DFT results

Task: estimate the PBE0-D3(BJ)//ωB97X-D3(BJ) result for gaseous Ir(CO) (name: carbonyliridium) (remark: not checked against measurements; includes a large, rough spin-orbit shift).
Answer: vertical electron affinity 1.05 eV, adiabatic electron affinity 1.19 eV and anion vertical detachment energy 1.24 eV

Q: What does B2GP-PLYP-D3(BJ)//ωB97X-D3(BJ) give for gaseous MoOCl(NMe2) (name: chloro(dimethylamido)oxomolybdenum) (remark: not checked against measurements; a ground state's spin is unsure)?
A: The vertical electron affinity is 1.10 eV and the adiabatic electron affinity is 1.32 eV.

Task: estimate the r2SCAN-D4//ωB97X-D3(BJ) result for gaseous SnH2I (name: dihydridoiodotin) (remark: not checked against measurements; probably a little low, as the bonds to iodine come out too short).
Answer: vertical electron affinity 1.83 eV and anion vertical detachment energy 2.91 eV

Task: estimate the ωB97M-V//ωB97X-D3(BJ) result for gaseous W(CO)4(NCMe) (name: (acetonitrile)tetracarbonyltungsten) (remark: not checked against measurements).
Answer: vertical electron affinity 0.98 eV, adiabatic electron affinity 1.13 eV and anion vertical detachment energy 1.38 eV

Task: estimate the r2SCAN-D4//ωB97X-D3(BJ) result for gaseous InClI2 (name: chlorodiiodoindium) (remark: not checked against measurements; probably a little low, as the bonds to iodine come out too short).
Answer: vertical electron affinity 1.25 eV and anion vertical detachment energy 3.20 eV

Task: estimate the B2GP-PLYP-D3(BJ)//ωB97X-D3(BJ) result for gaseous HfOI (name: iodooxohafnium) (remark: not checked against measurements; probably a little low, as the bonds to iodine come out too short).
Answer: vertical electron affinity 1.82 eV and anion vertical detachment energy 1.99 eV

Task: estimate the B2GP-PLYP-D3(BJ)//ωB97X-D3(BJ) result for gaseous YI2 (name: yttrium diiodide) (remark: not checked against measurements; probably a little low, as the bonds to iodine come out too short).
Answer: vertical electron affinity 1.48 eV and anion vertical detachment energy 1.67 eV

Q: What does r2SCAN-D4//ωB97X-D3(BJ) give for gaseous PdBr (name: palladium monobromide) (remark: not checked against measurements)?
A: The vertical electron affinity is 2.11 eV, the adiabatic electron affinity is 2.11 eV and the anion vertical detachment energy is 2.14 eV.

Q: What does r2SCAN-D4//ωB97X-D3(BJ) give for gaseous FeI2(CO) (name: carbonyldiiodoiron) (remark: not checked against measurements; probably a little low, as the bonds to iodine come out too short)?
A: The vertical electron affinity is 2.25 eV and the anion vertical detachment energy is 3.16 eV.

Task: estimate the B2GP-PLYP-D3(BJ)//ωB97X-D3(BJ) result for gaseous YI2(OH) (name: hydroxodiiodoyttrium) (remark: not checked against measurements; probably a little low, as the bonds to iodine come out too short).
Answer: vertical electron affinity 1.10 eV and anion vertical detachment energy 1.37 eV

Task: estimate the r2SCAN-D4//ωB97X-D3(BJ) result for gaseous SiBr4 (name: silicon tetrabromide) (remark: not checked against measurements).
Answer: vertical electron affinity 0.19 eV, adiabatic electron affinity 1.37 eV and anion vertical detachment energy 2.93 eV

Q: What does PBE0-D3(BJ)//ωB97X-D3(BJ) give for gaseous MoCp(CO)3 (name: tricarbonyl(cyclopentadienyl)molybdenum) (remark: not checked against measurements)?
A: The vertical electron affinity is 2.12 eV, the adiabatic electron affinity is 2.50 eV and the anion vertical detachment energy is 2.83 eV.

Q: What does B2GP-PLYP-D3(BJ)//ωB97X-D3(BJ) give for gaseous Mo(C6H6)(CO) (name: (benzene)(carbonyl)molybdenum) (remark: not checked against measurements; an electronic state is unsure)?
A: The vertical electron affinity is 0.58 eV.

Q: What does CCSD(T)//ωB97X-D3(BJ) give for gaseous TaCl4I (name: tetrachloroiodotantalum) (remark: not checked against measurements; probably a little low, as the bonds to iodine come out too short)?
A: The vertical electron affinity is 2.39 eV and the anion vertical detachment energy is 2.91 eV.

Task: estimate the B2GP-PLYP-D3(BJ)//ωB97X-D3(BJ) result for gaseous Mn(CO)5 (name: pentacarbonylmanganese) (remark: not checked against measurements; the double hybrid and the other functionals disagree).
Answer: vertical electron affinity 2.82 eV, adiabatic electron affinity 3.66 eV and anion vertical detachment energy 4.28 eV

Q: What does r2SCAN-D4//ωB97X-D3(BJ) give for gaseous MoMe(CO) (name: carbonyl(methyl)molybdenum) (remark: not checked against measurements; an electronic state is unsure)?
A: The vertical electron affinity is 0.69 eV.